Computed values

The (10-10) face of trigonal ZrNbAlC (space group P-3m1) (8.3 Å thick film) was studied in MVS, where its density of states within about 0.2 eV of the Fermi level equals 0.501 states/eV per atom.